| Formula | System | Method | Remark | Result |
|---|---|---|---|---|
| amorphous Si3N4 with 4.3 NH2 and 4.3 NH per nm² | reaction [C2H3O2]* + Ru(EtCp)(dmpd) → dmpd* + [C2H3O2]Ru(EtCp) (Ru(EtCp)(dmpd) = (2,4-dimethylpentadienyl)(ethylcyclopentadienyl)ruthenium) at a full inhibitor layer of acetic acid (bound by AcOH + NH2* → C2H3O2* + NH3; 4.3 per nm²), 1.16 nm² cell, gas at 10 Pa | transition-state theory on optB88-vdW//r²SCAN+rVV10 | not checked against measurements; from a constrained structure, not a true saddle; its edge-sharing tetrahedra may be unusually reactive; one patch of a glass that a learned potential made; the slab has a lower form; with estimated vibrations | log10 of the rate constant of the reaction from the adsorbed state in s⁻¹ (250 °C) -40.0 |
| 2×1-reconstructed (100) face of silicon with one hydrogen atom chemisorbed on every dimer atom | band of the Si-H stretch of SiH bonded to three Si (one mode per cell) at the reacting site before the step Si-H* + SiMe3(NMe2) → Si-SiMe3* + HNMe2, simulation cell of 1.2 nm² | r²SCAN+rVV10 | - | mean length of the stretching bonds 1.493 Å; Cartesian force constant between the bond's two atoms (along the bond) 16.1 eV/Å² |
| low-density a-InGaZnO4 model with ρ = 5.53 g·cm⁻³ | In atom (neighbours O at 2.11, 2.11, 2.22, 2.23 and 2.26 Å; nearest metal Ga at 2.95 Å; 2.41 Å from the defect) at an O vacancy (charge +1; the missing O was bonded to 2 In and 1 Ga; nearest metals Ga at 1.8 Å, In at 2.4 Å, In at 3.0 Å, Zn at 3.1 Å and In at 3.4 Å) | HSE06 on r²SCAN geometries | not checked against measurements; a learned potential made the glass; it may ionize in a larger cell; this method's Ga and In couplings were 30 to 70% too small in two measured radicals; the isotropic part lacks core polarization; this form is never the stable one in HSE06 | isotropic ¹¹⁵In hyperfine coupling 227 MHz; principal ¹¹⁵In hyperfine value (smallest in size) 221 MHz; principal ¹¹⁵In hyperfine value (middle in size) 222 MHz; principal ¹¹⁵In hyperfine value (largest in size) 238 MHz |
| a-InGaZnO (In:Ga:Zn = 1:3:6) | O atom (neighbours Ga at 1.83 Å (which has 4 O), Zn at 1.96 Å (5 O), In at 2.07 Å (6 O); 2.33 Å from the defect) at an O vacancy (charge +1; the missing O was bonded to 2 Ga and 1 Zn; nearest metals Ga at 1.5 Å, Ga at 1.6 Å, Zn at 3.0 Å, Zn at 3.1 Å and Zn at 3.5 Å) | HSE06 on r²SCAN geometries | a learned potential made the glass; this form is never the stable one in HSE06 | net s spin on the atom (in its PAW sphere) 0.006 electrons; net p spin on the atom (in its PAW sphere) 0.049 electrons |
| amorphous Ga-Zn oxide (Ga:Zn = 1:5) | Zn atom (bonded to 3 O and 1 H; to 4 O without the defect; 1.74 Å from the defect) at an O vacancy holding one H (charge +1; as H on metal; the missing O was bonded to 2 Ga and 1 Zn; nearest metals Ga at 1.7 Å, Zn at 1.8 Å, Ga at 3.0 Å, Zn at 3.5 Å and Zn at 3.5 Å) | r2SCAN | such values missed their lab check; a learned potential made the glass; includes a lasting rearrangement of the glass | quadrupole coupling C_Q of ⁶⁷Zn 22.9 MHz; field-gradient asymmetry η 0.84 |
| Cu (111), bare | inhibitor layer of octylphosphonic acid (bound by OctPO3H2 → PC8H18O3* + ½ H2), supercell area of 1.48 nm² | rev-vdW-DF2//r²SCAN+rVV10 | r2SCAN+rVV10 missed its lab check on layers' densities and losses | reaction energy per added molecule (from 0 to 0.7 per nm²) -1.31 eV; reaction energy per added molecule (from 0.7 to 1.3 per nm²) -2.10 eV; reaction energy per added molecule (from 1.3 to 2 per nm²) -1.39 eV; reaction energy per added molecule (from 2 to 2.7 per nm²) -1.48 eV; reaction energy per added molecule (from 2.7 to 3.4 per nm²) -1.86 eV; reaction energy per added molecule (from 3.4 to 4 per nm²) -2.37 eV |
| bare (110)-oriented molybdenum surface | O atom (bonded to S, and to Mo of the surface; one of 2 alike) of intact adsorbed MeSO3H, θ = 0.89 nm⁻² | r²SCAN+rVV10 | at best metastable, as a reacted form is lower | bond length O-S 1.46 Å; bond length O-Mo (to the surface) 2.35 Å; height above the adsorbate-free surface's top heavy atom 2.4 Å |
| wurtzite AlN with In on 8.33% of the cation sites | (0001) film at +2% biaxial strain, one quasi-random Al44In4N48 cell | HSE06 on r²SCAN+rVV10 geometries | this method missed its lab check | calculated band gap (counting any defect levels) 4.45 eV |